We ran DFT (r2SCAN) on B on Si's site with added H near the interface of SiO2 on Si(001) (0.6 Å into the Si from interface 1) (remark: one site in one model; not checked against measurements) and found that its binding energy (positive if bound) relative to interstitial H 7.1 Å into the Si (Fermi level at the VBM of Si) is 1.94 eV, its binding energy (positive if bound) relative to interstitial H 7.1 Å into the Si (Fermi level at mid-gap of Si) is 2.32 eV and its binding energy (positive if bound) relative to interstitial H 7.1 Å into the Si (Fermi level at the CBM of Si) is 1.98 eV.